{"formula": "Zr4Co7Ge6", "sg": "Im-3m, no. 229", "case": "(001)-plane biaxial strain: -1.6%", "xc": "PET-OMat-S (machine-learned potential)", "average volume per atom [Å³ per atom]": 14.2}
{"formula": "ZrSi3O8", "sg": "C2/m, no. 12", "xc": "PBE0", "calculated minimum direct band gap [eV]": 5.654}
{"formula": "Cu2NiAg", "sg": "F-43m, no. 216", "xc": "GGA-PBE", "ΔHf [eV atom⁻¹]": 0.17}
{"formula": "ordered W0.25Mo0.75", "sg": "P2/m, no. 10", "case": "-2.4% uniaxial deformation along [001]", "xc": "EAM (force field)", "strain energy [meV atom⁻¹]": 10.26, "applied uniaxial stress (σ > 0 for tension) [GPa]": -8.681}